DFT results

otherwise H-covered Si(001)-2×1, band of the umbrella of GeH3 bonded to Ge (one mode per cell) at the reacting site after the step GeH4(g) → GeH3* + H* (at the two atoms of one dimer (bare Si and bare Ge)), 2.4 nm² cell / PBEsol (remark: not checked against measurements; the product may have lower forms) / infrared band strength per cell for out-of-plane polarisation: 93 km/mol
bare α-quartz SiO2(0001), closed by siloxane bridges, band of the Hf-Cl stretch of Cl bonded to Hf (one mode per cell) at the reacting site after the step HfCl4 → HfCl3* + Cl*, in-plane cell area of 1.4 nm² / PBEsol (remark: not checked against measurements; the product may have lower forms) / infrared band strength per cell for out-of-plane polarisation: 19 km/mol